BaSi7P10 (space group P1), Se substituting for P (site 3 of 10), 1 in 20 by DFT (PBEsol) (remark: doubtful) => substitution energy 0.3 eV
intermetallic HfGaAl2 (space group I4/mmm), Cd_Al, on 1 of 18 sublattice sites by hybrid DFT (HSE06) => substitution energy 1.0 eV
hafnium telluride Hf3Te2 (space group I4/mmm), Na_Hf (13-fold site), on 1 of 15 sublattice sites by rVV10 => substitution energy 1.2 eV
TaNbSi2P2 (space group P4mm), As substituting for P (next to 4 Nb, 4 P and 1 Ta), 1 in 16 by DFT (PBEsol) => substitution energy 0.4 eV
Nb2TiSiC4 (space group P3m1), Ta_Nb (site 2 of 2), on 1 of 8 sublattice sites by DFT (PBEsol) => substitution energy -0.1 eV
calcium yttrium palladium silicide CaYPd5Si2 (space group P4/mmm), Sc_Y, on 1 of 4 sublattice sites by r²SCAN+SOC (remark: doubtful: it includes the strain energy of another functional's geometry) => substitution energy 0.7 eV
cesium strontium nitride CsSrN9 (space group C2/c), S_N (site 2 of 5), on 1 of 36 sublattice sites by DFT (PBEsol) => substitution energy 1.1 eV
intermetallic PtPd2Au (space group C2/m), Ag_Au, on 1 of 9 sublattice sites by DFT (PBEsol) => substitution energy -0.1 eV
LaAsO4 (space group I41/a), Ge substituting for As, 1 in 4 by DFT (PBEsol) => substitution energy 1.2 eV
orthorhombic Cu2ZnGeS4, W_Zn, on 1 of 4 sublattice sites by hybrid DFT (HSE06) => substitution energy 4.3 eV
SrO2 (space group Cmcm), Sc substituting for Sr, 1 in 16 by DFT (PBEsol) => substitution energy -1.1 eV
W3VS4Te4 (space group P3m1), Se_Te (site 2 of 4), on 1 of 16 sublattice sites by rVV10 => substitution energy -0.9 eV
SnSi3CGe3 (space group Amm2), In substituting for Si (4-fold site), 1 in 12 by hybrid DFT (HSE06) (remark: doubtful: it includes the strain energy of another functional's geometry) => substitution energy -1.2 eV
Ce3TiSb5 (space group P63/mcm), Bi substituting for Sb (8-fold site), 1 in 20 by MACE-MPA-0 (machine-learned potential) => substitution energy 0.5 eV
intermetallic Hf3Rh2Al3 (space group P-62m), In_Al, on 1 of 9 sublattice sites by r²SCAN+SOC (remark: doubtful: it includes the strain energy of another functional's geometry) => substitution energy 0.2 eV
spinel Ni2GeO4, Sc_Ni, on 1 of 8 sublattice sites by hybrid DFT (HSE06) (remark: doubtful: it includes the strain energy of another functional's geometry) => substitution energy -2.9 eV
intermetallic Ta3Nb4 (space group I4/mmm), Zr_Ta (site 1 of 2), on 1 of 15 sublattice sites by r²SCAN+SOC (remark: doubtful: it includes the strain energy of another functional's geometry) => substitution energy 0.4 eV
ZrSn3S6Te2 (space group Cm), P substituting for S (site 2 of 4), 1 in 12 by DFT (r2SCAN) => substitution energy 1.4 eV
SrPtH4 (space group Immm), Au substituting for Pt, 1 in 6 by DFT (PBEsol) => substitution energy 1.6 eV
B4C (space group Cm), As_C (site 1 of 3), on 1 of 12 sublattice sites by DFT (r2SCAN) => substitution energy 4.2 eV
baddeleyite (ZrO2), Rh_Zr, on 1 of 8 sublattice sites by hybrid DFT (HSE06) (remark: doubtful: it includes the strain energy of another functional's geometry) => substitution energy 9.7 eV
InNbO4 (space group P2/c), Na substituting for In, 1 in 4 by DFT (PBEsol) => substitution energy 4.0 eV
intermetallic LaAuPb (space group Cmc2_1), Y_La, on 1 of 8 sublattice sites by DFT (PBEsol) => substitution energy 0.2 eV
yttrium boride YB4 (space group P4/mbm), Ag_Y, on 1 of 8 sublattice sites by hybrid DFT (HSE06) => substitution energy 5.0 eV
Mg2Zn3SSe4 (space group R3m), Bi_Mg (site 2 of 2), on 1 of 8 sublattice sites by r²SCAN+rVV10 => substitution energy 4.3 eV
intermetallic ScTaRuFe (space group F-43m), Nb_Ta, on 1 of 8 sublattice sites by DFT (PBEsol) => substitution energy 0.3 eV
intermetallic ZrAu3Al2 (space group P6_3/mmc), Pd_Au (11-fold site), on 1 of 18 sublattice sites by MACE-MPA-0 (machine-learned potential) => substitution energy -0.7 eV
SnSi5C3Ge3 (space group Pmm2), P_C (site 1 of 3), on 1 of 12 sublattice sites by r²SCAN+SOC (remark: doubtful: it includes the strain energy of another functional's geometry) => substitution energy -0.7 eV
ZrTiPt2Si2 (space group P-4m2), Ge substituting for Si (site 2 of 2), 1 in 8 by PET-OMat-S (machine-learned potential) => substitution energy 0.1 eV
tin telluride SnTe2 (space group P6_3mc), Al_Sn, on 1 of 8 sublattice sites by MACE-MPA-0 (machine-learned potential) (remark: doubtful: it includes the strain energy of another functional's geometry) => substitution energy -0.4 eV
niobium aluminum carbide Nb3Al2C (space group P4_132), Ga_Al, on 1 of 8 sublattice sites by DFT (PBEsol) => substitution energy -0.1 eV
HfZrZn4 (space group F-43m), Ti substituting for Hf, 1 in 4 by r²SCAN+rVV10 => substitution energy -1.0 eV